Si_2O≡Si dangling bond near the Si(001)/SiO<sub>2</sub> interface, 1.2 Å into the Si from interface 1, total charge 0, reaction: Si• + H2S → Si-SH + H
functional: HSE06
remark: one path at one site in one model; the bonds that change differ from those named; the released atom ends up bonded, not free; not checked against measurements
TS energy referenced to the separated reactants, neutral dangling bond and gas-phase H<sub>2</sub>S: 0.57 eV
E<sub>FS</sub> − E(DB⁰) − E(H<sub>2</sub>S, gas): -0.44 eV